Calculated properties

With r2SCAN, we obtain for an In atom (bonded to 6 O; 3.08 Å from the defect) at an O vacancy holding one H (charge -1; as H on metal; the missing O was bonded to 3 In; nearest metals In at 1.9 Å, In at 2.0 Å, In at 2.7 Å, Zn at 3.0 Å and Zn at 3.1 Å) in In-Zn-O in the amorphous phase (In:Zn at. ratio 2:1) (remark: not checked against measurements; a learned potential made the glass; it may ionize in a larger cell; metals trap two of the electrons, and in HSE06 such forms are almost never as stable as charge +1; without the cell's charged background, about 0.2 eV higher per unit of positive charge; with the core hole its sign may differ) an initial-state In 1s core-level binding energy shift relative to the In average in the defect-free film of 0.26 eV and a defect-induced initial-state shift in the In 1s binding energy of the same atom of -0.18 eV.
Calculations on an In atom (bonded to 5 O; 3.45 Å from the defect) at interstitial H (charge +1; as a hydroxyl; nearest metals Zn at 2.4 Å, In at 2.7 Å, In at 2.8 Å, In at 3.0 Å and In at 3.5 Å) in amorphous In-Zn oxide (In:Zn = 5:1) with r2SCAN (remark: not checked against measurements; a learned potential made the glass; without the cell's charged background, about 0.2 eV higher per unit of positive charge; with the core hole its sign may differ) yield an initial-state In 1s core-level binding energy shift relative to the In average in the defect-free film of -0.04 eV and a defect-induced initial-state shift in the In 1s binding energy of the same atom of 0.03 eV.
Calculations on an In atom (bonded to 6 O; to 5 O without the defect; 2.99 Å from the defect) at an O vacancy (charge +2; the missing O was bonded to 4 In; nearest metals In at 2.2 Å, In at 2.4 Å, In at 2.5 Å, In at 2.5 Å and In at 3.0 Å) in amorphous In-Ga-Zn oxide (In:Ga:Zn = 3:2:1) with r2SCAN (remark: not checked against measurements; a learned potential made the glass; without the cell's charged background, about 0.2 eV higher per unit of positive charge; with the core hole its sign may differ) yield an initial-state In 1s core-level binding energy shift relative to the In average in the defect-free film of -0.31 eV and a defect-induced initial-state shift in the In 1s binding energy of the same atom of -0.50 eV.
Calculations on an In atom (bonded to 5 O; 3.50 Å from the defect) at an O vacancy (charge +2; the missing O was bonded to 2 In and 1 Ga; nearest metals Ga at 2.1 Å, In at 2.4 Å, In at 2.4 Å, Zn at 2.9 Å and In at 3.5 Å) in amorphous In-Ga-Zn oxide (In:Ga:Zn = 10:1:1) with r2SCAN (remark: not checked against measurements; a learned potential made the glass; without the cell's charged background, about 0.2 eV higher per unit of positive charge; with the core hole its sign may differ) yield an initial-state In 1s core-level binding energy shift relative to the In average in the defect-free film of 0.09 eV and a defect-induced initial-state shift in the In 1s binding energy of the same atom of -0.07 eV.
With r2SCAN, we obtain for an In atom (bonded to 6 O; 3.14 Å from the defect) at an O vacancy (charge +2; the missing O was bonded to 2 In and 1 Zn; nearest metals In at 2.3 Å, Zn at 2.4 Å, In at 2.6 Å, Zn at 2.9 Å and In at 3.1 Å) in amorphous In-Ga-Zn-O (In:Ga:Zn = 4:1:1) (remark: not checked against measurements; a learned potential made the glass; without the cell's charged background, about 0.2 eV higher per unit of positive charge; with the core hole its sign may differ) an initial-state In 1s core-level binding energy shift relative to the In average in the defect-free film of 0.06 eV and a defect-induced initial-state shift in the In 1s binding energy of the same atom of 0.11 eV.
Calculations on an In atom (bonded to 5 O; to 6 O without the defect; 2.11 Å from the defect) at an O vacancy (charge 0; the missing O was bonded to 2 In and 2 Ga; nearest metals In at 1.7 Å, Ga at 1.7 Å, In at 2.1 Å, Ga at 2.9 Å and Ga at 3.6 Å) in In-Ga-O in the amorphous phase (In:Ga at. ratio 2:1) with r2SCAN (remark: not checked against measurements; a learned potential made the glass; includes a lasting rearrangement of the glass; with the core hole its sign may differ) yield an initial-state In 1s core-level binding energy shift relative to the In average in the defect-free film of 0.10 eV and a defect-induced initial-state shift in the In 1s binding energy of the same atom of 0.50 eV.
Calculations on an In atom (bonded to 6 O; 2.86 Å from the defect) at interstitial H (charge -1; as a hydroxyl; nearest metals Ga at 2.3 Å, Ga at 2.3 Å, Ga at 2.7 Å, In at 2.8 Å and In at 2.9 Å) in amorphous In-Ga-Zn-O (In:Ga:Zn = 2:3:1) with r2SCAN (remark: not checked against measurements; a learned potential made the glass; metals trap two of the electrons, and in HSE06 such forms are almost never as stable as charge +1; without the cell's charged background, about 0.2 eV higher per unit of positive charge; with the core hole its sign may differ) yield an initial-state In 1s core-level binding energy shift relative to the In average in the defect-free film of 0.04 eV and a defect-induced initial-state shift in the In 1s binding energy of the same atom of 0.27 eV.
With r2SCAN, we obtain for an In atom (bonded to 5 O; 2.45 Å from the defect) at an O vacancy (charge 0; the missing O was bonded to 4 In; nearest metals In at 1.9 Å, In at 2.0 Å, In at 2.4 Å, In at 2.5 Å and In at 3.6 Å) in amorphous form of In₂O₃ (remark: not checked against measurements; a learned potential made the glass; it may ionize in a larger cell; with the core hole its sign may differ) an initial-state In 1s core-level binding energy shift relative to the In average in the defect-free film of 0.51 eV and a defect-induced initial-state shift in the In 1s binding energy of the same atom of 0.25 eV.
Calculations on an In atom (bonded to 5 O; to 6 O without the defect; 2.60 Å from the defect) at an O vacancy (charge +2; the missing O was bonded to 1 In and 2 Ga; nearest metals Ga at 2.6 Å, In at 2.6 Å, Ga at 2.8 Å, Ga at 3.0 Å and Ga at 3.2 Å) in amorphous In-Ga-Zn-O (In:Ga:Zn = 1:4:1) with r2SCAN (remark: not checked against measurements; a learned potential made the glass; without the cell's charged background, about 0.2 eV higher per unit of positive charge; with the core hole its sign may differ) yield an initial-state In 1s core-level binding energy shift relative to the In average in the defect-free film of 0.24 eV and a defect-induced initial-state shift in the In 1s binding energy of the same atom of 0.28 eV.
Calculations on an In atom (bonded to 5 O; to 6 O without the defect; 2.88 Å from the defect) at interstitial H (charge -1; as H on metal; nearest metals In at 1.8 Å, In at 1.9 Å, In at 2.9 Å, In at 3.2 Å and In at 3.3 Å) in amorphous In-Ga oxide (In:Ga = 3:1) with r2SCAN (remark: not checked against measurements; a learned potential made the glass; usually not the lowest form at this charge; without the cell's charged background, about 0.2 eV higher per unit of positive charge; with the core hole its sign may differ) yield an initial-state In 1s core-level binding energy shift relative to the In average in the defect-free film of 0.15 eV and a defect-induced initial-state shift in the In 1s binding energy of the same atom of 0.11 eV.
Calculations on an In atom (bonded to 5 O and 1 H; to 6 O without the defect; 1.89 Å from the defect) at an O vacancy with one H 2.5 Å away (charge -1; as H on metal; the missing O was bonded to 2 In, 1 Ga and 1 Zn; the metals nearest to the vacant site are In at 1.8 Å, In at 1.9 Å, In at 2.7 Å, In at 3.3 Å and Ga at 3.6 Å) in amorphous In-Ga-Zn-O (In:Ga:Zn = 5:1:3) with r2SCAN (remark: not checked against measurements; a learned potential made the glass; it may ionize in a larger cell; metals trap two of the electrons, and in HSE06 such forms are almost never as stable as charge +1; without the cell's charged background, about 0.2 eV higher per unit of positive charge; with the core hole its sign may differ) yield an initial-state In 1s core-level binding energy shift relative to the In average in the defect-free film of 0.50 eV and a defect-induced initial-state shift in the In 1s binding energy of the same atom of 0.12 eV.
Calculations on an In atom (bonded to 5 O; 3.08 Å from the defect) (the lower in shift of 2 such) at an O vacancy with one H 3.6 Å away (charge -1; as H on metal; the missing O was bonded to 1 In, 2 Ga and 1 Zn; the metals nearest to the vacant site are Ga at 1.3 Å, In at 1.7 Å, Zn at 2.7 Å, Ga at 3.1 Å and Zn at 3.3 Å) in amorphous In-Ga-Zn-O (In:Ga:Zn = 2:1:3) with r2SCAN (remark: not checked against measurements; a learned potential made the glass; metals trap two of the electrons, and in HSE06 such forms are almost never as stable as charge +1; without the cell's charged background, about 0.2 eV higher per unit of positive charge; with the core hole its sign may differ) yield an initial-state In 1s core-level binding energy shift relative to the In average in the defect-free film of -0.04 eV and a defect-induced initial-state shift in the In 1s binding energy of the same atom of -0.20 eV.
With r2SCAN, we obtain for an In atom (bonded to 6 O; 2.90 Å from the defect) at an O vacancy holding two H (charge +2; as one H on metal and a hydroxyl; the missing O was bonded to 3 Ga; nearest metals Ga at 1.8 Å, Ga at 2.3 Å, Ga at 2.7 Å, Ga at 3.0 Å and Ga at 3.0 Å) in In-Ga-O in the amorphous phase (In:Ga at. ratio 1:2) (remark: not checked against measurements; a learned potential made the glass; without the cell's charged background, about 0.2 eV higher per unit of positive charge; with the core hole its sign may differ) an initial-state In 1s core-level binding energy shift relative to the In average in the defect-free film of -0.14 eV and a defect-induced initial-state shift in the In 1s binding energy of the same atom of 0.31 eV.
With r2SCAN, we obtain for an In atom (bonded to 6 O; 3.17 Å from the defect) at interstitial H (charge +1; as a hydroxyl; nearest metals Zn at 2.4 Å, Zn at 2.4 Å, In at 2.7 Å, In at 2.9 Å and Ga at 3.0 Å) in amorphous In-Ga-Zn-O (In:Ga:Zn = 3:1:1) (remark: not checked against measurements; a learned potential made the glass; without the cell's charged background, about 0.2 eV higher per unit of positive charge; with the core hole its sign may differ) an initial-state In 1s core-level binding energy shift relative to the In average in the defect-free film of 0.08 eV and a defect-induced initial-state shift in the In 1s binding energy of the same atom of 0.08 eV.
With r2SCAN, we obtain for an In atom (bonded to 6 O; 3.69 Å from the defect) at an O vacancy holding one H (charge -1; as H on metal; the missing O was bonded to 1 In and 2 Zn; nearest metals Zn at 1.8 Å, In at 1.9 Å, Zn at 1.9 Å, In at 3.1 Å and Ga at 3.5 Å) in amorphous In-Ga-Zn-O (In:Ga:Zn = 3:1:2) (remark: not checked against measurements; a learned potential made the glass; it may ionize in a larger cell; metals trap two of the electrons, and in HSE06 such forms are almost never as stable as charge +1; without the cell's charged background, about 0.2 eV higher per unit of positive charge; with the core hole its sign may differ) an initial-state In 1s core-level binding energy shift relative to the In average in the defect-free film of -0.03 eV and a defect-induced initial-state shift in the In 1s binding energy of the same atom of -0.09 eV.